Simulation summary

According to RPBE-D3//r²SCAN+rVV10, CH<sub>4</sub>(ads) on surface-fluorinated wurtzite-structure ZnO(10-10) with 11.9 F per 100 Å² (molecular adsorption, coverage 0.75 nm⁻²) (remark: not checked against measurements; the surface is metastable, as it has a lower form) has an adsorption energy (negative if bound) of -0.19 eV. At the HSE06 (relaxed in HSE06) level, fluorine incorporated in place of oxygen in an amorphous In-Zn-O network (In-to-Zn ratio of 5 to 1) (n-type limit (E<sub>F</sub> at the CBM), chemical potentials set by ½F<sub>2</sub> and ½O<sub>2</sub>, original first shell of the O site: Zn at 1.93 Å, In at 2.10 and 2.14 Å) (remark: a learned potential made the glass; not checked against measurements; one site in one model) shows a formation energy (charge +1) of -2.05 eV. According to r²SCAN+rVV10, Al single atom + 21.8° 5/7 tilt GB (B-B bonds) in free-standing h-BN monolayer (as-landed position, atom supplied from below) has a Bader charge of Al of 0.73 e, a Hirshfeld moment of Al of 0.26 μB, a net spin moment of 1 μB, a shortest Al-N distance of 2.39 Å and a shortest Al-B distance of 2.40 Å. At the r²SCAN with semicore states level, an O atom (bonded to 1 In, 1 Ga and 2 Zn at 1.84 to 2.38 Å) in In-Ga-Zn oxide (amorphous, 2:1:1 metal atomic ratio) (undefected host, quenched structure no. 4) (remark: such values missed their lab check; a learned potential made the glass) shows a quadrupole coupling C_Q of ¹⁷O of 2.21 MHz. According to r²SCAN + T-matrix and Boltzmann transport, a substitutional Pt impurity at the Si site in β-Si<sub>3</sub>N<sub>4</sub> (1×10²⁰ cm⁻³ defects in the -4 charge state, Pt displaced from the lattice site on relaxation, without phonon–carrier scattering) (remark: this method missed its lab check on dopants that give free carriers; this method makes the pure crystal's conductivity far too high) has a mean phonon-defect scattering rate from the mass change alone (2 THz) of 7.8 ns⁻¹, a mean phonon-defect scattering rate from the mass change alone (3 THz) of 110 ns⁻¹, a mean phonon-defect scattering rate from the mass change alone (4 THz) of 440 ns⁻¹, a mean phonon-defect scattering rate from the mass change alone (6 THz) of 140 ns⁻¹, a mean phonon-defect scattering rate from the mass change alone (8 THz) of 83 ns⁻¹ and a mean phonon-defect scattering rate from the mass change alone (12 THz) of 71 ns⁻¹. At the DFT-HSE06 level, a substitutional Tc impurity at the Hf site in monoclinic HfO<sub>2</sub> (lowest formation energy configuration for each q) (remark: the supercell may bias an open shell's anisotropy; not checked against measurements) shows a change in formation energy at a hydrostatic volume change of -1.5% (charge -1, Fermi level at the valence band top) of 30 meV, a change in formation energy at a hydrostatic volume change of +1.5% (charge -1, Fermi level at the valence band top) of -8 meV, a change in formation energy at -2% biaxial strain in the (001) plane (charge -1, Fermi level at the valence band top) of -2 meV, a change in formation energy at +2% biaxial strain in the (001) plane (charge -1, Fermi level at the valence band top) of 13 meV, a change in formation energy at -1% strain under uniaxial stress along [100] (charge -1, Fermi level at the valence band top) of 53 meV and a change in formation energy at +1% strain under uniaxial stress along [100] (charge -1, Fermi level at the valence band top) of -52 meV. According to r²SCAN+rVV10, the reaction O-Sn(NMe2)3* + O3 → O-Sn(NMe2)2(NMeCH2-OOOH)* (oxidant's insertion; following O-H* + Sn(NMe2)4 → O-Sn(NMe2)3* + HNMe2; the grafted Sn is bonded to one O of the surface) on α-cristobalite SiO2(101) with 4.9 single silanols per nm² (1.63 nm² cell) has a length of the new C-O bond in the product of 1.49 Å and a length of the new H-O bond in the product of 0.98 Å. At the ωB97M-V//PBE0-D3(BJ) level, the gas-phase reaction Sb(NEtMe)3 → Sb(NHMe)(NEtMe)2 + C2H4 (remark: not checked against measurements) shows an activation enthalpy at 298 K (one step) of 261.7 kJ/mol, a Gibbs energy of activation at 298 K and 1 bar (one step) of 262 kJ/mol, a Gibbs energy of activation at 500 K and 1 bar (one step) of 263 kJ/mol and a Gibbs energy of activation at 700 K and 1 bar (one step) of 263 kJ/mol.